Computed values

r2SCAN+rVV10 run on Ta₂Te₃ [C2/m] finished: wavelength at the reflectance minimum = 430 nm, dip reflectivity R_dip = 34 %
DFT-r2SCAN run on Ru₅Ga₆ [Immm] finished: wavelength at the reflectance minimum = 480 nm, dip reflectivity R_dip = 40 %
DFT-r2SCAN run on NbCoNiZn [F4̄3m] finished: wavelength at the reflectance minimum = 520 nm, dip reflectivity R_dip = 46 %
DFT-r2SCAN run on Sc3ZrRh4 [R-3m] finished: wavelength at the reflectance minimum = 420 nm, dip reflectivity R_dip = 31 %
r2SCAN+rVV10 run on In₂BiTe [Cmcm] finished: wavelength at the reflectance minimum = 390 nm, dip reflectivity R_dip = 53 %
DFT-r2SCAN run on RbZn₁₃ [Fm3̄c] finished: wavelength at the reflectance minimum = 480 nm, dip reflectivity R_dip = 68 %
DFT-r2SCAN run on LaScGe₂ [Pnma] finished: wavelength at the reflectance minimum = 650 nm, dip reflectivity R_dip = 41 %
DFT-r2SCAN run on Eu2PtSi3 [P6/mmm] finished: wavelength at the reflectance minimum = 630 nm, dip reflectivity R_dip = 38 %
DFT-r2SCAN run on Hf₃Ni₂Cu₃ [P6̄2m] finished: wavelength at the reflectance minimum = 520 nm, dip reflectivity R_dip = 48 %
DFT-r2SCAN run on Mg₅Ag₄Ge [P4/mmm] finished: wavelength at the reflectance minimum = 660 nm, dip reflectivity R_dip = 75 %
DFT-r2SCAN run on Zr3Pd2 [P4/mbm] finished: wavelength at the reflectance minimum = 410 nm, dip reflectivity R_dip = 40 %
DFT-r2SCAN run on Ag₆ZnAl [P6̄m2] finished: wavelength at the reflectance minimum = 420 nm, dip reflectivity R_dip = 57 %
DFT-r2SCAN run on BaZr2S4 [Cmcm] finished: wavelength at the reflectance minimum = 440 nm, dip reflectivity R_dip = 21 %
DFT-r2SCAN run on YMgZn [P6₃/mmc] finished: wavelength at the reflectance minimum = 470 nm, dip reflectivity R_dip = 47 %
DFT-r2SCAN run on CaLaPdGa [Amm2] finished: wavelength at the reflectance minimum = 600 nm, dip reflectivity R_dip = 52 %
DFT-r2SCAN run on Ti₄Fe₃Co [Pmmm] finished: wavelength at the reflectance minimum = 510 nm, dip reflectivity R_dip = 51 %
DFT-r2SCAN run on Nb₄AlC₂S [P6̄m2] finished: wavelength at the reflectance minimum = 540 nm, dip reflectivity R_dip = 43 %
DFT-r2SCAN run on Sc₃MgO [Pmmm] finished: wavelength at the reflectance minimum = 470 nm, dip reflectivity R_dip = 43 %
DFT-r2SCAN run on Sc₄MgPd₃ [P4/mmm] finished: wavelength at the reflectance minimum = 420 nm, dip reflectivity R_dip = 31 %
DFT-r2SCAN run on HfNiC [P-62m] finished: wavelength at the reflectance minimum = 460 nm, dip reflectivity R_dip = 40 %
DFT-r2SCAN run on La₂Rh₄ZnP₃ [P4̄m2] finished: wavelength at the reflectance minimum = 460 nm, dip reflectivity R_dip = 44 %
DFT-r2SCAN run on Y₂Cu₄P₅ [I4/mmm] finished: wavelength at the reflectance minimum = 410 nm, dip reflectivity R_dip = 33 %
DFT-r2SCAN run on ordered Nb₂In₀.₅Ga₀.₅B [P6̄m2] finished: wavelength at the reflectance minimum = 520 nm, dip reflectivity R_dip = 44 %
DFT-r2SCAN run on MgPd₃In₂ [P3̄m1] finished: wavelength at the reflectance minimum = 480 nm, dip reflectivity R_dip = 26 %